Calculated properties

When a neutral Se vacancy (site 7 of 7) in Zn8SSe7 (P3m1) (48-atom cell, from the pure elements) is calculated with DFT-PBEsol, the ΔE_f is 3.50 eV.
We ran r2SCAN+rVV10 on a neutral vacant Ba site (VBa) in Ba2SrZn2Ga2 (R-3m, no. 166) (28-atom cell, from the pure elements) and found that its ΔE_f is 2.10 eV.
We ran DFT (LDA) on a neutral vacant Sn site (VSn) in Ba5Ga2Al3Sn (P-6m2, no. 187) (44-atom cell, from the pure elements) (remark: doubtful: it includes the strain energy of another functional's geometry) and found that its ΔE_f is 2.70 eV.
We ran r2SCAN+D3(BJ) on a neutral vacant P site (VP) (site 3 of 4) in GaAlB2P4 (Cm, no. 8) (32-atom cell, from the pure elements) and found that its ΔE_f is 4.35 eV.
We ran DFT-r2SCAN on the neutral I self-interstitial (I_i) in TiBr2I (Amm2, no. 38) (32-atom cell, from the pure elements) (remark: doubtful: it includes the strain energy of another functional's geometry) and found that its ΔE_f is 1.65 eV.
When a neutral In-on-La antisite (InLa) (next to 2 In and 10 La) in La7In (Fm-3m, no. 225) (32-atom cell, La-rich) is calculated with mBEEF (remark: doubtful: it includes the strain energy of another functional's geometry), the ΔE_f is 0.50 eV.
When a neutral vacant Pd site (VPd) in Ti4Nb3Pd (Pmmm, no. 47) (32-atom cell, from the pure elements) is calculated with r2SCAN+D3(BJ) (remark: doubtful: it includes the strain energy of another functional's geometry), the ΔE_f is 3.47 eV.
When a neutral vacant Te site (VTe) (site 1 of 6) in Mg2Cd5STe6 (Cm, no. 8) (28-atom cell, from the pure elements) is calculated with SevenNet-l3i5 (machine-learned potential), the ΔE_f is 2.59 eV.
When the neutral Hf self-interstitial (Hf_i) in Hf2ZrTiO8 (P-42m, no. 111) (24-atom cell, from the pure elements) is calculated with r2SCAN+D3(BJ), the ΔE_f is 2.95 eV.
When a neutral Zn interstitial in Cd2Zn3S2Te3 (R3m) (30-atom cell, from the pure elements) is calculated with DFT-HSE06, the ΔE_f is 1.14 eV.
When a neutral Nb vacancy in LiAg2NbSe4 (P-42m) (32-atom cell, from the pure elements) is calculated with DFT-PBEsol (remark: doubtful), the ΔE_f is 5.19 eV.
When a neutral Hf-on-Sc antisite (HfSc) in CaScHf2N4 (Imma, no. 74) (32-atom cell, from the pure elements) is calculated with r2SCAN+SOC (remark: doubtful: it includes the strain energy of another functional's geometry), the ΔE_f is 0.72 eV.
When a neutral Ge-on-Ni antisite (GeNi) in Sr3Ni4Ge4 (I-43m, no. 217) (33-atom cell, from the pure elements) is calculated with DFT-r2SCAN, the ΔE_f is 0.86 eV.
When a neutral Sr-on-Ca antisite (SrCa) in SrCa2Ir (Cmcm, no. 63) (24-atom cell, from the pure elements) is calculated with PET-OMat-S (machine-learned potential), the ΔE_f is 0.27 eV.
When a neutral Ir vacancy in IrRh (Pmmn) (32-atom cell, Ir-rich) is calculated with DFT (LDA) (remark: doubtful: it includes the strain energy of another functional's geometry), the ΔE_f is 2.78 eV.
We ran DFT-PBEsol on a neutral vacant Fe site (VFe) in CaFeO2Cl (C2/m, no. 12) (30-atom cell, from the pure elements) (remark: not the ground state) and found that its ΔE_f is 1.76 eV.
We ran PBEsol+D3 on a neutral vacant Ga site (VGa) (site 3 of 8) in Ga8Se3S5 (P1, no. 1) (32-atom cell, from the pure elements) (remark: doubtful: it includes the strain energy of another functional's geometry) and found that its ΔE_f is 2.56 eV.
We ran DFT (LDA) on a neutral Al-on-Mo antisite (AlMo) in TiMoAl6 (P4/mmm, no. 123) (32-atom cell, from the pure elements) (remark: doubtful: it includes the strain energy of another functional's geometry) and found that its ΔE_f is 1.66 eV.
When a neutral Mg-on-Ge antisite in MgGeP2O8 (C2/m) (48-atom cell, from the pure elements) is calculated with r2SCAN+D3(BJ), the ΔE_f is 0.62 eV.
When a neutral vacant Sb site (VSb) (4-fold site) in CaNiSb2 (P4/nmm, no. 129) (32-atom cell, from the pure elements) is calculated with BLYP (remark: doubtful: it includes the strain energy of another functional's geometry), the ΔE_f is 1.70 eV.
When a neutral Mg-on-Sr antisite in SrMg4Zn (Pmma) (48-atom cell, from the pure elements) is calculated with PET-MAD-S 1.6 (machine-learned potential), the ΔE_f is 1.10 eV.
When a neutral Zn-on-Pt antisite (ZnPt) in SrMgPt2Zn (I-4m2, no. 119) (25-atom cell, from the pure elements) is calculated with MACE-MPA-0 (machine-learned potential), the ΔE_f is 1.26 eV.
We ran SevenNet-l3i5 (machine-learned potential) on a neutral Rh-on-Pt antisite (RhPt) in Fe4RhPt (F-43m, no. 216) (24-atom cell, from the pure elements) and found that its ΔE_f is 0.25 eV.
We ran rVV10 on a neutral vacant Al site (VAl) in TiAl2Cl8 (C2/c, no. 15) (44-atom cell, from the pure elements) and found that its ΔE_f is 0.69 eV.